{"compound": "SrBiBS₄", "space_group": "#12", "method": "r2SCAN", "shortest B–neighbor distance in the first coordination shell [Å]": 1.797, "longest center-to-vertex distance in the B coordination polyhedron [Å]": 1.801}